Simulation summary

am-InGaZnO4, H atom (neighbours Ga at 1.61 Å (which has 3 O), Zn at 2.16 Å (4 O), In at 2.26 Å (5 O); nearest O at 2.42 and 2.67 Å) at an O vacancy holding one H (charge 0; as H on metal; the missing O was bonded to 1 In, 2 Ga and 1 Zn; nearest metals Ga at 1.8 Å, Zn at 2.1 Å, In at 2.3 Å, Ga at 2.4 Å and In at 3.3 Å) by r2SCAN (remark: not checked against measurements; a learned potential made the glass; it may ionize in a larger cell; this form is never the stable one in HSE06) => A_iso(¹H) 7.8 MHz, ¹H HFCC (smallest-magnitude principal component) 7.1 MHz, ¹H HFCC (intermediate-magnitude principal component) 7.5 MHz, principal hyperfine parameter A_ii of ¹H (largest in magnitude) 8.8 MHz